DFT results

| Compound | Case | Functional | Remark | Absolute IR intensity A per cell (E ∥ surface, both directions summed) [km/mol] |
|---|---|---|---|---|
| α-cristobalite SiO2(101) with 4.9 single silanols per nm² | band of the Si-O stretch of OH bonded to Hf and Si (one mode per cell) at the reacting site after the step O-HfCl3* + tBuOH → O-HfCl2(OtBu)* + HCl (earlier: HfCl4 binds at O-H and loses Cl as HCl), 1.6 nm² cell | DFT (PBEsol) | not checked against measurements; the product may have lower forms; rough, from few k-points | 200 |